First-principles data

## tetragonal HfGeTe (P4/nmm, No. 129)
r²SCAN results
net magnetic moment: 0.0 μB/atom

## LaIr2Si2 (P4/nmm), interstitial H
r²SCAN results
binding energy of one added H atom: -0.20 eV
volume that one added H atom takes up: 2.6 Å³
change of the cell's net moment with one H atom added: 0.00 μB

## ThNiBeC (P4/nmm)
r²SCAN results
density: 9.10 g/cm³
energy above competing phases: 58 meV/atom
cohesive energy: 5.87 eV/atom
states at Fermi level: 0.24 per eV per atom

## monoclinic W₂Se₃S (P2₁/m, No. 11)
HSE results
calculated least direct gap: 1.79 eV

## monoclinic Cs₂Ag₃Te₂F(201̄) slab (C2/m, No. 12)
r²SCAN+rVV10 results
remark: perhaps lowered by a distortion
surface energy: 0.4 J/m2

## NC-functionalized silicon face of −3%-strained 3C-SiC(111)
VASP (PBE) results
grafting energy: -0.0334 eV per site
ionisation potential: 9.89 eV
electron affinity: 8.78 eV

## hexagonal MgO(101̄0) slab (P6₃/mmc, No. 194)
r²SCAN results
surface energy: 1.6 J/m2
observed: MgO (Fm-3m): mean surface energy = 1 J/m² (298 K, in vacuum)

## orthorhombic HfPd(010) slab (Cmcm, No. 63)
r²SCAN results
work function: 4.0 eV

## hexagonal Y₂Al₅C₅ (P6̄m2, No. 187)
r²SCAN results
density: 3.85 g/cm³
energy above competing phases: 104 meV/atom
cohesive energy: 5.70 eV/atom
states at Fermi level: 0.14 per eV per atom

## TiC/2.1 nm HfO₂/0.5 nm SiO₂ gate stack with 3 Zr in the cap plane, 3 vacancies in the oxygen plane, 4 vacancies in the contact plane, and 2 N and 1 O in the second plane
GGA-PBEsol results
work of separation: 9.35 J/m²

## Si: silicon with 1 As added and 2 Si removed, structure 29d757
Our DFT code (PBEsol) results
energy from the start: -0.74 eV

## tetragonal YZnAsO(102) slab (P4/nmm, No. 129)
band alignment in G0W0 (on r²SCAN's bands) results
ionisation energy by G0W0: 4.88 eV
electron affinity by G0W0 at the most stable face: 2.78 eV

## NaVMoO6 (P21/m)
r²SCAN+rVV10 results
density: 3.86 g/cm³
energy above competing phases: -9 meV/atom
cohesive energy: 5.59 eV/atom

## alpha-YSF
r²SCAN results
formation energy: -3.3 eV/atom

## tetragonal LaPtGe (I4₁md, No. 109)
r²SCAN results
calculated band gap: 0.0 eV
observed: band gap = 0 eV (tI12 (LaPtSi type), a metal, no gap)

## Ba3Nb8O13 (Pmmm), (001) surface, another cut
r²SCAN+rVV10 results
surface energy: 1.4 J/m2

## CsLiY2O4 (P63/mmc)
r²SCAN results
volume: 17 Å³/atom

## hexagonal Ba₃ScTe₂Se₃(112̄0) slab (P6₃/mcm, No. 193)
r²SCAN+rVV10 results
work function: 2.2 eV

## rhombohedral YInO₂ (R3̄m, No. 166)
r²SCAN results
density: 5.90 g/cm³
energy above competing phases: 317 meV/atom
cohesive energy: 5.54 eV/atom

## Pd/Pt(111) at +2% strain, 200 °C
RPBE results
lowest exchange energy with the second layer: -0.02 eV
CO adsorption energy: -1.55 eV

## F–Si–Si–H dimers at −1.6% strain
r²SCAN ΔSCF with a full core hole results
Si 2p shift of the left atom: 1.03 eV
Si 2p shift of the right atom: 0.20 eV

## trigonal Ti(SO₄)₂ (P3̄, No. 147)
r²SCAN+D4 results
formation energy: -1.9 eV/atom

## tetragonal CsCuNiSe₂(001) slab (I4̄m2, No. 119), alternative termination
GGA-PBE results
surface energy: 0.5 J/m2

## rhombohedral Sr₄MgRe₂O₁₂ (R3̄, No. 148)
r²SCAN results
volume: 13 Å³/atom